Calculated properties

Compound  Space group  System  Method  Remark  Result
Zn3Al5  P2/m  Ga substituting for Zn (next to 8 Al and 4 Zn), 1 in 12  DFT-LDA  doubtful: the k-mesh, or the interpolation on it, may be too coarse  DOS near EF (about ±0.4 eV) 0.331 states/eV per atom
Mg3 O5 Zn2  R-3m  fluorine dopant on an oxygen site (site 3 of 3), substitution level 1/20  r²SCAN+D3(BJ)  -  calculated widest gap in the density of states around EF 3.174 eV; calculated HOMO-LUMO gap 0.000 eV
Ni1 Pd1 Si2(100) slab  Pmn2_1  6.8 Å thick film  DFT (PBE)  -  DOS near EF (about ±0.2 eV) 0.443 states/eV per atom
face-centered cubic actinium(110) slab  -  11.7 Å thick film  DFT (r2SCAN)  -  surface energy per unit area 0.70 J/m2
Al2 Ga2 In1 Sb5(11-20) slab  R3m  4.4 Å thick film  r²SCAN0+D4  -  valence band maximum below the vacuum level 5.78 eV
PdAg2  C2/m  (100) surface, 4.2 Å film  DFT (PBE)  -  DOS near EF (about ±0.2 eV) 0.429 states/eV per atom
Co1 Pt1 Si2  Pmc2_1  -  DFT (r2SCAN)  -  ΔHf -0.59 eV/atom
Mg4 S1 Te3  P3m1  -  DFT (PBE)  -  lattice parameter a 4.468 Å; c-axis lattice parameter 14.52 Å
ScAlO3 (scandium aluminate)  R3c  neutral scandium monovacancy, calculated in a cell of 40 atoms  DFT (PBE)  -  total spin magnetic moment of the cell 3 μ_B; max. atomic spin moment ms 0.393 μ_B
Ge3N4  I-43d  -  DFT (PBEsol)  doubtful  orientationally averaged effective hole mass (harmonic average) 1.448 m_0
C5 Ge1 Si8 Sn2  P3m1  -  MACE-MPA-0 (machine-learned potential)  -  mean atomic volume 14.8 Å3/atom
C1 Hf5 N5 Zr1  P1  phosphorus dopant on a carbon site, substitution level 1/4  DFT (PBEsol)  -  DOS near EF (about ±0.4 eV) 0.298 states/eV per atom
Cd2 Te3 Zn1  Cm  -  DFT (PBEsol)  -  lattice parameter a 7.780 Å; b 13.45 Å; c-axis lattice parameter 4.472 Å
GeCO4  P1  -  DFT (PBE)  doubtful  orientationally averaged effective hole mass (harmonic average) 4.656 m_0
A15 Zr3Au  -  neutral zirconium monovacancy, Zr-rich limit, 32-atom supercell  PET-OMat-S (machine-learned potential)  -  defect formation energy 2.12 eV
K4HgP2  R-3m  Ba substituting for K (9-fold site), under +0.8% of biaxial strain in the (0001) plane, 6.25% Ba  PBE+D3  doubtful: the moment doesn't fit the electron count, so bands are partly filled on this k-mesh  total spin magnetic moment of the cell 0.700 μ_B; max. atomic spin moment ms 0.120 μ_B
Si2 Sn1(110) slab  I4/mmm  9.4 Å thick film  DFT (PBEsol)  -  surface energy per unit area 0.68 J/m2
Ge5 Si1 Sn4  R3m  -  GFN1-xTB (tight binding)  -  bulk modulus B 59 GPa
Cs1 F6 K1 Ni1  F-43m  neutral fluorine monovacancy, calculated in a cell of 36 atoms  DFT (PBEsol)  -  calculated widest gap in the density of states around EF 0.796 eV; calculated HOMO-LUMO gap 0.254 eV
VMoN2  P63/mmc  -  DFT (PBE)  -  lattice parameter a 2.794 Å; c-axis lattice parameter 11.03 Å; mass density 7.790 g/cm³; average distance from each atom to its closest neighbor 2.094 Å; minimum distance between any two atoms 2.064 Å
YScNb2O8  P2  -  SevenNet-0 (machine-learned potential)  -  ΔHf -3.07 eV/atom
Al2 P1 Sb1(11-20) slab  P3m1  8.2 Å thick film  DFT (PBE)  -  CBM depth below vacuum 3.91 eV
Al4 As4 Ga2 P1 Sb1  C222  -  GFN1-xTB (tight binding)  -  polycrystalline shear wave velocity 2.546 km s⁻¹; Debye temperature ΘD from the average sound velocity 299.0 K
Cd1 Mg1 Se2  P3m1  neutral interstitial hydrogen, relative to the pure elements, supercell of 36 atoms  DFT (r2SCAN)  -  defect formation energy 2.22 eV